At the r²SCAN level, cubic trimagnesium diphosphide (Pn-3m) shows an electronic contribution to the dielectric constant from r2SCAN of 6.95.

According to r2SCAN+D3, (SF3)(BF4) (P63mc) has a mass density of 2.06 g/cm³ and a signed distance to the hull of all other phases (positive above) of 15 meV per atom.